DFT (PBEsol) predicts that VAlC2(10-10) surface (space group No. 186) (thickness t = 11.4 Å) has a nearest-neighbor distance averaged over all atoms of 1.923 angstrom, a geometric slab thickness excluding atomic radii of 10.09 angstrom and a minimum nearest-neighbour distance of 1.839 angstrom.
DFT (PBE) gives the (100) surface of AlNO4 (space group I-4) (4.6 Å film) a nearest-neighbor distance averaged over all atoms of 1.415 angstrom, a geometric slab thickness excluding atomic radii of 6.595 angstrom and a minimum nearest-neighbour distance of 1.212 angstrom.
DFT (PBE) gives ordered Hf1.5Ti0.5CN(110) surface (space group No. 99) (thickness t = 4.5 Å) a nearest-neighbor distance averaged over all atoms of 2.154 angstrom, a geometric slab thickness excluding atomic radii of 2.411 angstrom and a minimum nearest-neighbour distance of 2.062 angstrom.
DFT (PBE) gives PdHfSi(001) surface (space group No. 62) (thickness t = 3.8 Å) a nearest-neighbor distance averaged over all atoms of 2.490 angstrom, a geometric slab thickness excluding atomic radii of 2.172 angstrom and a minimum nearest-neighbour distance of 2.389 angstrom.
DFT (PBE) predicts that W3GeSi5(010) surface (space group No. 42) (thickness t = 20.7 Å) has a nearest-neighbor distance averaged over all atoms of 2.576 angstrom, a geometric slab thickness excluding atomic radii of 18.59 angstrom and a minimum nearest-neighbour distance of 2.514 angstrom.
PBE+D3(BJ) gives an isolated sheet of InS (space group No. 160) (N = 4 layers) a nearest-neighbor distance averaged over all atoms of 2.531 angstrom, a vertical distance between the top and bottom atoms of 29.26 angstrom and a mean interlayer d-spacing of 8.027 angstrom.
DFT (PBE) predicts that ordered ZnSe0.4Te0.6(11-20) surface (space group No. 160) (thickness t = 8.5 Å) has a nearest-neighbor distance averaged over all atoms of 2.532 angstrom, a geometric slab thickness excluding atomic radii of 7.100 angstrom and a minimum nearest-neighbour distance of 2.419 angstrom.
DFT (PBE) predicts that β-MgAgSb(100) surface (thickness t = 11.1 Å) has a nearest-neighbor distance averaged over all atoms of 2.849 angstrom, a geometric slab thickness excluding atomic radii of 10.16 angstrom and a minimum nearest-neighbour distance of 2.787 angstrom.